{"formula": "bare TiN(100)", "case": "Cl atom (in Cl2Si; bonded to Si, and to Ti of the surface; one of 2 alike) of the adsorbed product of the step SiCl3* → SiCl2* + Cl* (earlier: Si2Cl6 dissociates at its bond to SiCl3; SiCl3 = trichlorosilyl), coverage 0.86 per nm²", "xc": "r2SCAN+rVV10", "remark": "the program warned about the relaxation's electronic state; the product may have lower forms", "r(Cl-Si) [Å]": 2.14, "adsorbate–surface Cl–Ti bond length [Å]": 2.74, "height relative to the topmost heavy atom of the surface before adsorption [Å]": 2.6}
{"formula": "bare NiSi(010), in the setting Pnma, whose b is the shortest axis", "case": "Cl atom (bonded to Si and Ni of the surface) of reacted NbCl5 (split into Cl3Nb (on Ni and Si), Cl (on Si) and Cl (on Ni and Si)), coverage 0.89 per nm²", "xc": "r2SCAN+rVV10", "remark": "the thin slab distorts; the surface is metastable, as it has a lower form; other products may be lower", "adsorbate–surface Cl–Si bond length [Å]": 2.22, "adsorbate–surface Cl–Ni bond length [Å]": 2.38, "height relative to the topmost heavy atom of the surface before adsorption [Å]": 2.1}
{"formula": "Cl-terminated Si(100)-(2×1) (one Cl per dimer atom)", "case": "surface Cl atom (bonded to Si, and to C of the adsorbate; 0.1 Å above the adsorbate-free surface's top heavy atom) beside intact adsorbed CH2, at a coverage of 0.85/nm²", "xc": "r2SCAN+rVV10", "remark": "at best metastable, as a reacted form is lower", "r(Cl-Si) [Å]": 2.33, "r(Cl_surf–C_ads) [Å]": 1.85}